DFT results

We ran HSE06 on monoclinic (P21/c) ZrO2 with Sc on 12.5% of the cation sites and W on 6.25% of the cation sites (stress-free, one quasi-random Zr26Sc4W2O64 cell) and found that its mean static permittivity (at fixed strain) is 20.3, its lowest principal static permittivity (at fixed strain) is 16.5, its middle principal static permittivity (at fixed strain) is 21.0 and its highest principal static permittivity (at fixed strain) is 23.4. We ran r2SCAN+rVV10 on the band of the in-plane vibration of H bonded to three Rh (the lower in wavenumber of 2 such; one mode per cell) at the reacting site before the step OMe* + H* → MeOH (earlier: MeOH dissociates at a bond to H) on bare rhodium (111) substrate (A_cell = 1.0 nm²) (remark: not checked against measurements) and found that its infrared intensity (per cell, field normal to the surface) is 0.1 km/mol.